Simulation summary

OH on bare CoSi2(111) terminated by a Si-Co-Si trilayer, molecularly adsorbed at 0.91 per nm² by rev-vdW-DF2 → min. d(O–Si), adsorbate O to surface Si 1.73 Å